CsTlMnCl4Br2 (I-4m2, No. 119) | DD-r²SCANH | magnetic moment: 0.3 μ_B/atom
MgMnCoPt (F-43m, No. 216) | BEEF-vdW | magnetic moment: 1.1 μ_B/atom
CrBiO3 (Pm-3m, No. 221), using the TiBiO3 cell parameters | DFT-HSE06 | magnetic moment: 0.6 μ_B/atom [experimental value: unstrained CrBiO3 (C2/c): saturation moment per atom 0.01 μB (in a saturating field, approximate weak net moment of antiferromagnet, below 120 K)]
tetragonal rutile vanadium(IV) oxide, parallel spins | DFT-PBEsol | magnetic moment: 0.3 μ_B/atom